First-principles data

compound & space group & functional & result \\
\hline
Ni3PtTe8 & C2/m & r2SCAN+rVV10 & theoretical band gap 0.00 eV \\
triclinic C17H18N2S2 & #2 & r2SCAN+rVV10 & average atomic basin volume of carbon from Bader analysis 10.3 Å3; average atomic basin volume of hydrogen from Bader analysis 6.6 Å3; average atomic basin volume of nitrogen from Bader analysis 13.6 Å3; average atomic basin volume of sulfur from Bader analysis 25.0 Å3 \\
orthorhombic BaCaCuSb2 & #36 & r2SCAN+rVV10 & DOS at EF 0.54 per eV per atom \\
orthorhombic Al3Ca4Mg & #57 & r²SCAN & DOS at EF 0.36 per eV per atom \\
orthorhombic ISeU & #59 & r2SCAN+rVV10 & U 6d PDOS per atom integrated over occupied states 1.9; U 5f PDOS per atom integrated over occupied states 3.2; centroid of the occupied U 5f PDOS (E_VBM = 0) -0.29 eV; Se 4p PDOS per atom integrated over occupied states 4.5; centroid of the occupied Se 4p PDOS (E_VBM = 0) -3.51 eV; I 5p PDOS per atom integrated over occupied states 5.2 \\
trigonal CaIrO6Sn & #163 & r²SCAN & energy above the hull (EAH) 42 meV per atom; E_coh per atom 4.96 eV atom⁻¹; ρ 6.21 g/cm3; formation energy E_f calculated with spin–orbit coupling (SOC) -1.687 eV atom⁻¹ \\
hexagonal AlNiS7Y3 & #173 & r²SCAN & CBM effective mass 6.90 m0 \\
tetragonal Ba3IrO6 & #128 & r²SCAN & Ba 5p PDOS per atom integrated over occupied states 5.9; centroid of the occupied Ba 5p PDOS (E_VBM = 0) -11.60 eV; Ir 5d PDOS per atom integrated over occupied states 6.0; centroid of the occupied Ir 5d PDOS (E_VBM = 0) -4.92 eV; O 2p PDOS per atom integrated over occupied states 5.1; centroid of the occupied O 2p PDOS (E_VBM = 0) -2.46 eV \\
monoclinic C17H14BFN2O2 & #4 & r2SCAN+rVV10 & energy above the hull (EAH) 223 meV per atom; E_coh per atom 5.28 eV atom⁻¹; ρ 1.46 g/cm3 \\
BaPdAs2 & Cmcm & r²SCAN & volume-specific absorption cross-section σ_abs/V of a small sphere in H₂O (400–700 nm) 24 μm²/μm³; volume-specific absorption cross-section σ_abs/V of a small sphere in H₂O (700–1350 nm) 7.0 μm²/μm³ \\
tetragonal NbPd9Zn2 & #123 & r²SCAN & heat of formation -0.40 eV atom⁻¹ \\
triclinic Ag5AsSe4 & #1 & r2SCAN+rVV10 & n-type DOS effective mass 0.65 m0; conduction-band effective DOS at room temperature 1.3e+19 per cm³; energy offset of the second conduction band from the first 0.53 eV; effective mass of a hole (m*h) 0.95 m0; hole density-of-states effective mass 1.8 m0; Nv at room temperature 6e+19 per cm³ \\